## TaVO4 in C2/m
r²SCAN+U results
rms displacement at 298 K (O, a): 0.081 Å
rms displacement at 298 K (O, b): 0.084 Å
rms displacement at 298 K (O, c): 0.079 Å

## Ba2NdMoO6 in P-1
r²SCAN+U results
nearest neighbours (Mo–O): 1.91 Å
nearest neighbours (Nd–O): 2.33 Å
nearest neighbours (Ba–O): 2.75 Å

## MgZnSeS in P3m1
r²SCAN results
remark: signs depend on the cell's orientation
piezoelectric strain coefficient (d15): 7.0 pC/N
piezoelectric strain coefficient (d22): 1.9 pC/N
piezoelectric strain coefficient (d31): 2.8 pC/N
piezoelectric strain coefficient (d33): -5.6 pC/N

## Cd2Zn2TeSe3 in C2
r²SCAN and r²SCAN+rVV10 results
remark: signs depend on the cell's orientation
Pockels coefficient (r63): 1.99 pm/V
Pockels coefficient (r22): 0.16 pm/V

## Ca5Si2O8(SO4) in Pnma
r²SCAN results
vibrational free energy (50 K): 81 meV/atom
vibrational free energy (100 K): 79 meV/atom
vibrational free energy (200 K): 71 meV/atom
vibrational free energy (298 K): 55 meV/atom
vibrational free energy (600 K): -25 meV/atom
vibrational free energy (1000 K): -184 meV/atom

## ordered Mg0.75Hg0.25S in Pmn2_1
r²SCAN results
rms displacement at 298 K (Mg, a): 0.116 Å
rms displacement at 298 K (Mg, b): 0.118 Å
rms displacement at 298 K (Mg, c): 0.124 Å
rms displacement at 298 K (Hg, a): 0.145 Å
rms displacement at 298 K (Hg, b): 0.149 Å
rms displacement at 298 K (Hg, c): 0.150 Å

## Y2HfO5 in Cmcm, calculated at 600 K
r²SCAN results
cubic forces at classical thermal displacements percent of harmonic: 20
four phonon percent of heat carrying phonons scattering: 10
tunnelling percent of conductivity: 11

## BaB2Se4 in Cc, at 600 K
r²SCAN+rVV10 results
lattice thermal conductivity: 0.52 W/(m K)
isotopically pure lattice thermal conductivity: 0.54 W/(m K)
lattice thermal conductivity in 100 nm grains: 0.48 W/(m K)
lattice thermal diffusivity: 0.32 mm²/s
isochoric heat capacity: 1.62 MJ/(m³ K)
heat capacity weighted anharmonic linewidth percent of frequency: 6.4

## Ba2FeSbS5 in Pnma
r²SCAN+rVV10 results
rms displacement along one axis at 0 K (Ba): 0.041 Å
rms displacement along one axis at 0 K (Fe): 0.046 Å
rms displacement along one axis at 0 K (Sb): 0.042 Å
rms displacement along one axis at 0 K (S): 0.056 Å

## α-neodymium metaborate, valence-band holes
r²SCAN + spin-orbit coupling results
highest power factor over relaxation time (300 K): 13 ×10¹⁰ W/(m K² s)
highest power factor over relaxation time (600 K): 26 ×10¹⁰ W/(m K² s)
highest power factor over relaxation time (900 K): 33 ×10¹⁰ W/(m K² s)

## gamma-YPS, Y 3d core-level photoemission, reference: yttrium, in space group 194
r²SCAN results
binding energy from the valence band top: 155.30 eV
binding energy shift: -0.50 eV
initial state part of the shift: -3.30 eV
screening part of the shift: 2.80 eV

## scandium(III) hydride (ScH3) in Fm-3m, valence-band holes
HSE06 + spin-orbit coupling results
Seebeck coefficient at 300 K (doping 1e+18 per cm³): -8 μV/K
Seebeck coefficient at 300 K (doping 1e+19 per cm³): -8 μV/K
Seebeck coefficient at 300 K (doping 1e+20 per cm³): -7 μV/K
Seebeck coefficient at 300 K (doping 1e+21 per cm³): -4 μV/K